DFT results

formula & case & theory & remark & quadrupole coupling C_Q of ¹⁷O [MHz] \\
\hline
amorphous InGaZnO$_4$ with a low mass density of 4.75 g cm⁻³ & O atom (bonded to 3 In and 1 Zn at 1.93 to 2.33 Å), defect-free quenched configuration #5 & LAK on r2SCAN geometries & such values missed their lab check; a learned potential made the glass & 1.16 \\